First-principles data

PET-OMat-S (machine-learned potential) run on cubic ScVF6 (scandium vanadium fluoride) [Fm-3m] (remark: doubtful: the cell and its end members may not have kept one structure) finished: VF3–ScF3 mixing energy (Pm-3m endmembers as reference) = -6.465 meV/atom